Simulation summary

Task: estimate the HSE06 hybrid DFT result for Ti3Mo4 (space group I4/mmm, #139) (biaxial ε∥ = -1.6%, (001) plane).
Answer: calculated VBM–CBM gap 0.00 eV

Q: What does HSE06 hybrid DFT give for Pt4In3Sn (space group I4/mmm, #139)?
A: The calculated VBM–CBM gap is 0.00 eV.

Task: estimate the HSE06 hybrid DFT result for lutetium fluoride (space group P63/m, #176) (in the NpF3 lattice).
Answer: calculated VBM–CBM gap 8.97 eV

Q: What does TASK give for C12F8N4S2 (space group C2/m, #12) (P = 1.5 GPa)?
A: The calculated VBM–CBM gap is 0.45 eV.